DFT results

r2SCAN with a full core hole run on amorphous InGaZnO4 of low density (4.75 g/cm³), O atom (neighbours Zn at 1.90 Å (which has 3 O), In at 2.10 Å (5 O), In at 2.10 Å (6 O)), defect-free, quenched sample 6, 1 eV broadening, energy scale calibrated to ZnO's measured peak (remark: not checked against measurements; a learned potential made the glass) finished: σ_peak (O K-edge absorption, 1st of 4 peaks) = 1.42 Mb, O K-edge absorption cross section at the 2nd of 4 peaks = 0.50 Mb, O K-edge absorption cross section at the 3rd of 4 peaks = 0.57 Mb, photoabsorption cross-section σ at O K-edge peak 4 of 4 = 0.50 Mb
B3LYP-D4/C-PCM run on second intermediate in the aqueous oxidation of the Ge-Ge bond of GeH(GeH3)(OH)-GeH3 (a cluster model of germanium) by H2SO5, 3 further explicit waters, etchant at 1 mol/L, its parts already together, multistep oxidation; at this point: adduct finished: Ge–Ge(leaving group) distance = 2.440 Å
DD-PBE0 on HSE06 geometries run on ferroelectric orthorhombic HfO2, substitutional F on the O site next to substitutional Mg on the Hf site, charge 0, spin 1/2, on the O site with 3 Hf at a mean 2.10 Å, about C1 symmetry, nucleus: Hf with 7 O at 2.02 to 2.24 Å, 2.24 Å from the atom with the most spin (remark: this charge is never the stable one; the electron may be partly the host's own) finished: N↑ − N↓ in the atom's Voronoi cell = -0.010 electrons
HSE06 ΔSCF on r2SCAN geometries run on amorphous In-Zn oxide (In:Zn = 1:1), O atom (neighbours Zn at 1.99 Å (which has 4 O), Zn at 2.01 Å (3 O), In at 2.10 Å (4 O), Zn at 2.32 Å (4 O); 2.94 Å from the defect) at interstitial H (charge -1; as H on metal; nearest metals Zn at 1.6 Å, In at 2.0 Å, In at 2.7 Å, Zn at 2.7 Å and Zn at 2.8 Å) (remark: not checked against measurements; a learned potential made the glass; usually not the lowest form at this charge; includes a lasting rearrangement of the glass; without the cell's charged background, about 0.2 eV higher per unit of positive charge) finished: ΔEB(O 1s) with respect to the pristine-film O average = 0.16 eV